{"formula": "BaCaAg2Zn2", "sg": "P-3m1", "case": "(11-20) surface, 9.3 Å film", "xc": "HSE", "WF [eV]": 2.95}
{"formula": "AlCu₂CaS₄", "sg": "I4̄2m", "case": "substitutional gallium impurity at the aluminum site (Ga_Al), site fraction 1/4", "xc": "HSE", "average DOS within approximately ±0.4 eV of the Fermi level [states/eV per atom]": 0.286}